First-principles data

PW6B95-D3(BJ)//ωB97X-D3(BJ) predicts that the gas-phase oxidative addition Pt(CH3)2(cod) + HCl → PtH(CH3)2(cod)Cl (cod: 1,5-cyclooctadiene) (remark: the same calculation in ωB97M-V missed its lab check on transition metals' reaction enthalpies; a species has a lower, rearranged form; the path may end in a higher isomer of the product) has a reaction enthalpy at 298 K of -7.4 kJ/mol.

RPBE//PBE0-D3(BJ) gives the gas-phase reaction Pt(CH3)3Cp → Pt(CH3)2 + cyclo[CH(CH3)CHCHCHCH] (remark: not checked against measurements) a reaction enthalpy at 298 K of 64.2 kJ/mol.

ωB97M-V//PBE0-D3(BJ) gives the gas-phase reaction TeH(NMe2) → TeH2 + MeN=CH2 (remark: not checked against measurements) a reaction enthalpy at 298 K of 40.0 kJ/mol, a Gibbs energy of reaction at 298 K and 1 bar of -7 kJ/mol, a Gibbs energy of reaction at 500 K and 1 bar of -39 kJ/mol and a Gibbs energy of reaction at 700 K and 1 bar of -70 kJ/mol.

r²SCAN-D4//PBE0-D3(BJ) gives the gas-phase reaction GaF3 + H2O → GaF2(OH) + HF (remark: not checked against measurements) a reaction enthalpy at 298 K of 15.5 kJ/mol.

CCSD(T)//PBE0-D3(BJ) gives the gas-phase reaction Al(N(CH3)2)Br2 → Al(CH3NCH2)Br2 + H (remark: not checked against measurements) a reaction enthalpy at 298 K of 386.9 kJ/mol.

CCSD(T)//ωB97X-D3(BJ) predicts that the gas-phase reaction HN(CH3)2 + cyclo[CH2SiH2CH2SiH2] → CH3N(CH3)SiH2CH2SiH2CH3 (second reactant: a molecular model of a carbosilane ring of two Si; surface modeled: a low-k organosilicate) (remark: not checked against measurements) has a reaction enthalpy at 298 K of -136.5 kJ/mol.

ωB97M-V//PBE0-D3(BJ) gives the gas-phase reaction BiH2Ph → BiH + C6H6 (remark: not checked against measurements; spin-orbit coupling is treated only roughly) a reaction enthalpy at 298 K of -28.2 kJ/mol, a Gibbs energy of reaction at 298 K and 1 bar of -60 kJ/mol, a Gibbs energy of reaction at 500 K and 1 bar of -82 kJ/mol and a Gibbs energy of reaction at 700 K and 1 bar of -103 kJ/mol.

PW6B95-D3(BJ)//ωB97X-D3(BJ) gives the gas-phase ligand exchange Al(N(CH3)2)3 + AlH3 → AlH(N(CH3)2)2 + AlH2(N(CH3)2) (remark: not checked against measurements) a reaction enthalpy at 298 K of -23.1 kJ/mol.